* Ni2GeO4 (space group Pnma): r²SCAN+U bulk modulus 151 GPa [experiment: Ni2GeO4 (Fd-3m): bulk modulus 203 GPa]
* Mg3VO4 (space group I4/mmm): r²SCAN+U bulk modulus 172 GPa
* Pt-Au-Sn compound PtAu2Sn4 (space group R-3m, No. 166): r²SCAN+rVV10 bulk modulus 95 GPa
* LT-TiPtGe: r²SCAN+rVV10 bulk modulus 172 GPa
* Ag2CuSbSe4 (space group I-42m, No. 121): r2SCAN bulk modulus 54 GPa
* potassium osmium oxide K4OsO5 (space group C2, No. 5): r2SCAN bulk modulus 30 GPa
* U-Mn compound UMn (space group Fd-3m, No. 227): r2SCAN bulk modulus 97 GPa
* lead aluminum sulfide PbAl2S4 (space group I422, No. 97): r2SCAN bulk modulus 43 GPa
* sodium palladium plutonium oxide NaPd6PuO8 (space group Pm-3, No. 200): r2SCAN bulk modulus 171 GPa
* Zr3Ni3Sb4 (space group I-43d): r2SCAN bulk modulus 128 GPa
* Cd3PI3 (space group Cmc21, No. 36): r2SCAN bulk modulus 21 GPa
* Pa-Co-Al compound Pa2Co2Al (space group P4/mbm, No. 127): r2SCAN bulk modulus 143 GPa
* marcasite-type RuSb2 (space group Pnnm): r2SCAN bulk modulus 126 GPa
* Ni4(PO4)3 (space group P21/c): r²SCAN+U bulk modulus 91 GPa
* Sc-Pt compound Sc3Pt2 (space group P-3m1, No. 164): r²SCAN+rVV10 bulk modulus 121 GPa
* Sc-Tc-Sn compound ScTcSn4 (space group I4/mcm, No. 140): r2SCAN bulk modulus 94 GPa